DFT results

Formula  System  Theory  Remark  Ionization potential [eV]
W₂MoS₅Se  substitutional Bi impurity at the S site (Bi(S)) (site 4 of 5) in a sheet, 1 out of 15  DFT-PBE  doubtful  5.56
BiIn₂SbTe₆  sheet  DFT-r2SCAN  doubtful  5.31